Computed values

Ag2CdGeTe2Se2 (space group C2), +0.75% biaxial strain in the (100) plane; DFT (r2SCAN); ΔE vs. the undeformed cell 0.423 meV per atom; average in-plane stress (tensile positive) 0.306 GPa
AlYSn2 (space group I4/mmm), on the lattice of MgYSn2; DFT-PBEsol; product of resistivity and electron mean free path in the ab plane 12.37 10⁻¹⁶ Ω m²; product of resistivity and electron mean free path along the c direction 17.70 10⁻¹⁶ Ω m²
trigonal lithium strontium zinc fluoride LiSrZnF6 (space group P312, #149); revTPSS (remark: doubtful: a missing or small moment may come from starting with too little spin, or none); density of electronic states g(E) within roughly 0.2 eV on either side of the Fermi level 1.028 states/eV per atom
GaBAsSb (space group Cc); HISS; computed energy gap 1.06 eV
trigonal Pt-Ir compound PtIr2 (space group P-3m1, #164); DFT-PBEsol (remark: without LO-TO splitting); top zone-centre optical mode 190 cm⁻¹
orthorhombic GeO2 (germanium dioxide) (space group Ama2, #40); DFT (r2SCAN) (remark: doubtful: two programs disagree under PBEsol); orientation-averaged linear thermal expansion coefficient α_L(300 K) 4.546 10⁻⁶/K [expt.: GeO2 (amorphous): linear thermal expansion coefficient = 6 10⁻⁶/K]
orthorhombic barium silver aluminum silicide BaAgAl2Si (space group Imm2, #44); PET-MAD-S 1.6 (machine-learned potential); shear modulus (VRH average) 40.38 GPa; Young's modulus E in the Hill approximation 98.44 GPa; Poisson's ratio (Voigt–Reuss–Hill average) 0.219; polycrystalline longitudinal sound velocity 4.794 km/s; transverse elastic wave velocity in the polycrystal 2.876 km/s; Debye temperature (elastic) 336.7 K
tetragonal Li-Ir-Cu compound Li4IrCu (space group I422, #97); PET-OMat-S (machine-learned potential) (remark: without LO-TO splitting); top zone-centre optical mode 394 cm⁻¹